Formula; Space group; System; Functional; Work function [eV]
rhombohedral SrCu2Si; No. 166; (10-11) surface plane, top layer half a plane of Si, then Cu; DFT-r2SCAN; 4.09
cubic Y3AlN; No. 221; (110) surface plane, top layer half a plane of Y, then YAlN; DFT-r2SCAN; 2.63